Computed values

* AlB2-type YB2 (P6/mmm), Ti substituting for Y, 1 in 8: r2SCAN+D3(BJ)-ATM+SOC density of states within about 0.4 eV of the Fermi level 0.297 states/eV per atom
* NbRu₂Fe (P4/mmm): BEEF-vdW density of states within about 0.4 eV of the Fermi level 0.853 states/eV per atom, spin polarisation near the Fermi level -37.18 %, largest spin moment on one atom 3.124 μB
* Pt₂PdGe (Fmmm): HISS density of states within about 0.4 eV of the Fermi level 0.198 states/eV per atom
* ScZr₃Sn₂ (P4̄m2): vdW-DF3-opt1 density of states within about 0.4 eV of the Fermi level 0.906 states/eV per atom
* BaRh₂In₉ (P6/mmm), substitutional Cd on the In site (10-fold site), on 1 of 18 sublattice sites: r2SCAN+SOC density of states within about 0.4 eV of the Fermi level 0.239 states/eV per atom
* NbW₃Si₈ (P4/mmm), substitutional Sb on the Si site (site 4 of 4), on 1 of 32 sublattice sites: r2SCAN meta-GGA density of states within about 0.4 eV of the Fermi level 0.179 states/eV per atom
* C15 TaV₂: DFT-LDA density of states within about 0.4 eV of the Fermi level 1.221 states/eV per atom
* LaPtAlSi₂ (I4mm), neutral La self-interstitial, 45-site supercell: GGA-PBEsol density of states within about 0.4 eV of the Fermi level 0.375 states/eV per atom
* LiRuO₃ (R3̄c), substitutional Ca on the Li site, on 1 of 8 sublattice sites: r2SCAN+SOC (remark: doubtful: a missing or small moment may come from starting with too little spin, or none) density of states within about 0.4 eV of the Fermi level 0.612 states/eV per atom
* ordered ScSe₀.₂S₀.₈ (R3̄m), substitutional Te on the Se site, on 1 of 4 sublattice sites: HSEsol density of states within about 0.4 eV of the Fermi level 0.428 states/eV per atom
* NbFe₈Al₃ (P3m1), substitutional Si on the Al site (next to 3 Al, 12 Fe and 1 Nb), on 1 of 9 sublattice sites: r2SCAN meta-GGA density of states within about 0.4 eV of the Fermi level 0.632 states/eV per atom, spin polarisation near the Fermi level -11.83 %, net spin moment of the cell 50.56 μB, largest spin moment on one atom 2.494 μB
* ordered VMoGe₁.₅Si₂.₅ (Amm2), substitutional Fe on the vanadium site (next to 3 Ge and 7 Si), on 1 of 6 sublattice sites: HSE03 density of states within about 0.4 eV of the Fermi level 0.260 states/eV per atom